baddeleyite (ZrO2), substitutional chlorine impurity at the oxygen site adjacent to hydrogen in an interstitial position, charge -1, spin 1/2, on the O site with 3 Zr at a mean 2.09 Å, about C1 symmetry, nucleus: Zr with 7 O at 2.05 to 2.28 Å, 3.17 Å from the atom with the most spin by PBEsol on HSE06 geometries (remark: not checked against measurements) => quadrupole coupling eQVzz/h of ⁹¹Zr -9.46 MHz